Calculated properties

## Fe3Ni5 (P2/m, no. 10)
PET-OMat-S (machine-learned potential) results
atomic volume: 10.5 Å³/atom

## Li2Ag2Cl3Br(11-20) (R3m, no. 160), 3.8 Å thick film
PBEsol results
conduction band minimum below the vacuum level: 3.39 eV